Simulation summary

* ScYAs (P4/nmm), (100) facet, t_film = 10.2 Å: HSE calculated band gap 0.0 eV
* Al2GaC (P6_3/mmc), (10-10) facet, t_film = 10.6 Å: r²SCAN calculated band gap 0.0 eV
* Mo4W4Ta (I4/mmm), (100) facet, t_film = 14.2 Å: HSE12s calculated band gap 0.0 eV
* Pd3Ti3Ge2Si (P-62m), (10-10) facet, t_film = 22.6 Å: HSEsol calculated band gap 0.0 eV